Computed values

NbTi₃O₈ (#10), (010) in-plane biaxial strain of -0.5% / PBEsol (remark: doubtful) / DOS near EF (about ±0.4 eV) 0.330 states/eV per atom